Calculated properties

HSE06 on r2SCAN geometries run on low-density amorphous InGaZnO4 (5.53 g/cm³), H atom (neighbours Zn at 1.78 Å (which has 4 O), Zn at 1.80 Å (4 O); nearest O at 2.46 and 2.51 Å) with the most spin in its sphere at interstitial H (charge 0; as H on metal; nearest metals Zn at 1.8 Å, Zn at 1.8 Å, Zn at 2.5 Å, Zn at 2.6 Å and Ga at 2.8 Å) (remark: a learned potential made the glass; the structure isn't a minimum in HSE06; this form is never the stable one in HSE06) finished: isotropic ¹H hyperfine coupling = 886 MHz, principal ¹H hyperfine value (smallest in size) = 884 MHz, principal ¹H hyperfine value (middle in size) = 886 MHz, principal ¹H hyperfine value (largest in size) = 887 MHz
HSE06 on r2SCAN geometries run on amorphous gallium zinc oxide with an atomic Ga:Zn ratio of 5:1, H atom (neighbours Ga at 1.57 Å (which has 3 O), Zn at 1.96 Å (3 O); nearest O at 2.47 and 2.67 Å; H at 2.12 Å) at an O vacancy holding two H (charge +1; as two H on metals; the missing O was bonded to 2 Ga and 2 Zn; nearest metals Ga at 2.0 Å, Zn at 2.0 Å, Zn at 2.3 Å, Ga at 2.4 Å and Ga at 3.3 Å) (remark: a learned potential made the glass; this form is never the stable one in HSE06) finished: isotropic ¹H hyperfine coupling = 67.9 MHz, principal ¹H hyperfine value (smallest in size) = 62.2 MHz, principal ¹H hyperfine value (middle in size) = 64.0 MHz, principal ¹H hyperfine value (largest in size) = 77.5 MHz